Calculated properties

We ran MACE-MPA-0 (machine-learned potential) on alpha-cristobalite silica and found that its energy relative to the P6222 structure is -12.18 meV/atom.